First-principles data

PBEsol on HSE06 geometries run on 4H-SiC (P63mc), Zn on Si's site, 4H polytype, charge +1, spin 3/2, on the hexagonal site of Si, about C3v symmetry finished: net spin on all the C atoms = 2.57 electrons, net spin on all the Si atoms = 0.24 electrons, net spin on all the Zn atoms = 0.19 electrons